First-principles data

Within ωB97M-V/SMD//B3LYP-D4 with no outer waters, the dication [Ir(CH₃N₅)(OH)(H₂O)₄]²⁺ in water (octahedral, singlet, ligand bound by 1 ring N, protonated at ring N; ligand, in any protonation state: 5-aminotetrazolate) is found to have a HOMO energy level (E_HOMO) of -9.351 eV, a LUMO eigenvalue (state may have diffuse character) of 0.377 eV, a ΔE_solv (continuum model) of -891.4 kJ/mol and an electric dipole moment μ (centre-of-mass origin) of 5.90 D.